According to PBEsol, W4Pt (space group R-3m, No. 166) has an in-plane ρλ product of 11.47 10⁻¹⁶ Ω m², a ρ0λ along c of 7.005 10⁻¹⁶ Ω m², a ν (Hill average) of 0.347, a polycrystalline longitudinal elastic wave velocity vl of 4.756 km/s, a polycrystalline shear wave velocity of 2.302 km/s and a Debye temperature (elastic) of 307.8 K.

According to PBEsol, RhCu2In (space group I-4m2, No. 119) (on the lattice of RhZn2In) has an in-plane ρλ product of 12.00 10⁻¹⁶ Ω m² and a ρ0λ along c of 7.520 10⁻¹⁶ Ω m².